Calculated properties

| Crystal | Space group | Case | lab value | Method | Remark | Result |
|---|---|---|---|---|---|---|
| zinc-blende CdS | F-43m, No. 216 | +3% (111) biaxial strain, out-of-plane dimension fixed | unstrained CdS (phase not stated): hole mass = 0.8 m_e (weighted average) | RPBE+D3 | - | harmonic mean of the directional hole effective masses 0.344 mₑ |
| TaMoSe3Te | P3m1 | - | - | optB88-vdW | - | average DOS within approximately ±0.2 eV of the Fermi level 0.522 states/eV per atom |
| Cs2YAgF6 | Fm-3m, No. 225 | +1.5% isotropic strain within the (110) plane | - | WC | - | atomic volume 19.5 Å3/atom |
| Ga3PBiSb | P3m1, No. 156 | - | - | PET-OMAD-S (machine-learned potential) | - | E_f -0.07 eV per atom |
| CsCaI2Br | Pmmm, No. 47 | -1% isotropic strain within the (001) plane | - | PBEsol | - | atomic volume 40.3 Å3/atom |
| Mn2Co5Pt3 | P3m1, No. 156 | - | - | PBEsol | doubtful | calculated density 13.74 g/cc; mean nearest-neighbour (NN) spacing 2.449 Å; lattice constant a 2.591 Å; lattice parameter c 20.58 Å; average distance from the Mn site to its 12 nearest neighbors 2.487 Å |
| CaZn2BiSb | Pmmm, No. 47 | - | - | PBEsol | - | min. optical phonon freq. at Γ (imag. as negative) -69.46 1/cm |
| BiSbSe2I2 | Pmn21, No. 31 | - | - | PBE+D3(BJ) | - | maximum first-shell Sb–neighbour separation r_max 2.784 Å |
| ScTaS2Te2 | P3m1, No. 156 | - | - | PBE | - | average DOS within approximately ±0.2 eV of the Fermi level 0.662 states/eV per atom |
| Ca2OF2 | Cmmm | at 1.5 GPa | - | PBE+D3 | - | electron effective mass m* 0.62 mₑ |
| GeSc4Te7 | P-3m1, No. 164 | - | - | HSE06 | - | calculated minimum vertical band gap 1.801 eV |
| AuGaO2 | P63/mmc, No. 194 | at the lattice parameters of AgGaO2 | - | PBE | - | elastic tensor component C44 29.41 GPa; ν_VRH 0.338; vL (polycrystal) 4.778 km/s; transverse wave speed cT in a polycrystalline solid 2.364 km/s; ΘD (elastic) 340.2 K |
| SnC3Si | R3m, No. 160 | external pressure of 4 GPa | - | LDA | - | calculated band gap 0.39 eV |
| alpha-GeTe | R3m, No. 160 | +0.8% isotropic strain within the (0001) plane | - | HSE06@PBE | - | calculated minimum vertical band gap 0.785 eV |
| MnFeCo2Ni4 | Pmm2, No. 25 | +2.25% isotropic strain within the (001) plane | - | MACE-MPA-0 (machine-learned potential) | - | atomic volume 11.5 Å3/atom |
| TiMo | Cmmm, No. 65 | - | - | PBEsol | - | maximum first-shell Mo–neighbour separation r_max 3.141 Å |
| SiO2 | R32 | - | SiO2 (amorphous): bulk modulus = 38 GPa (293 K) | LDA | - | bulk modulus B 59 GPa |
| sellaite (MgF2) | - | - | bulk modulus = 101.6 GPa (rutile, isothermal, converted from adiabatic, ultrasonic) | PBEsol | - | bulk modulus B 101 GPa |
| KLaTi2O6 | P4/mmm | - | - | PBE0 | - | calculated band gap 4.08 eV |
| Ba2TiSnO6 | P4/mmm, No. 123 | -1% isotropic strain within the (001) plane | - | r²SCAN | - | atomic volume 13.3 Å3/atom |
| ordered Ta0.5Nb0.5NiAl2 | Cm, No. 8 | external pressure of 10 GPa | - | PBEsol | - | lattice constant a 8.724 Å; cell parameter along the b axis 3.704 Å; lattice parameter c 7.436 Å; calculated density 7.620 g/cc; mean nearest-neighbour (NN) spacing 2.605 Å; shortest Ta–neighbor distance in the first coordination shell 2.627 Å |
| HfNb3Si4 | Pmmm | at 12 GPa | - | PET-MAD-S 1.6 (machine-learned potential) | - | atomic volume 15.0 Å3/atom |
| La2Si2O7 | P21/m, No. 11 | +1% isotropic strain within the (001) plane | unstrained La2Si2O7 (monoclinic, P21/c): density = 4.85 g/cm³ | r²SCAN | - | lattice constant a 5.181 Å; cell parameter along the b axis 8.763 Å; lattice parameter c 7.542 Å; calculated density 4.487 g/cc; mean nearest-neighbour (NN) spacing 1.759 Å; shortest Si–neighbor distance in the first coordination shell 1.608 Å |
| HfAu2 | I4/mmm, No. 139 | - | - | PBEsol | - | atomic volume 17.9 Å3/atom |